DFT results

Within r²SCAN+U, double perovskite Ba2NiMoO6 [Fm-3m] is found to have a magnetic moment of 0.00 μB/atom.
Ti3PdN [Pm-3m] was studied in r2SCAN meta-GGA, where its magnetic moment equals 0.00 μB/atom.
Within r2SCAN meta-GGA, CsBiO3 [Pm-3m] (remark: the magnetic order is undecided) is found to have a magnetic moment of 0.04 μB/atom.
MgSb2Se2S2 [Pnma] was studied in r2SCAN meta-GGA, where its magnetic moment equals 0.00 μB/atom.
BiCu2O4 [I-4] was studied in r²SCAN+U, where its magnetic moment equals 0.00 μB/atom.
Rb3Mo2N5 [R-3c] was studied in HSE06 hybrid DFT, where its magnetic moment equals 0.00 μB/atom.
ScHf3C4 [Pm-3m] was studied in r2SCAN meta-GGA, where its magnetic moment equals 0.00 μB/atom.
InSiAsO6 [P2/m] was studied in HSE06 hybrid DFT, where its magnetic moment equals 0.00 μB/atom.
As measured, Fe2O3 (γ, spinel with vacant octahedral sites, Fd-3m) has a saturation moment per atom of 0.495 μB (per Fe8/3O4 formula unit). Fe2O3 [Cmc21] was studied in r²SCAN+U, where its magnetic moment equals 0.00 μB/atom.
Within r2SCAN meta-GGA, YNiAlSi [Cmcm] is found to have a magnetic moment of 0.00 μB/atom.
Within HSEsol, Y4Mg3In14Sn3N24 [P3] is found to have a magnetic moment of 0.00 μB/atom.
Within r²SCAN+rVV10, SnBi3Sb6 [R3m] is found to have a magnetic moment of 0.00 μB/atom.
Within r2SCAN meta-GGA, AuGaI4 [I-4] is found to have a magnetic moment of 0.00 μB/atom.
Sc4MgHfOs4 [P4/m] was studied in DFT (PBEsol), where its magnetic moment equals 0.00 μB/atom.
NaAgIn2Se4 [P2/c] was studied in r²SCAN+rVV10, where its magnetic moment equals 0.00 μB/atom.
Within r2SCAN meta-GGA, WMoTc2 [Fm-3m] is found to have a magnetic moment of 0.00 μB/atom.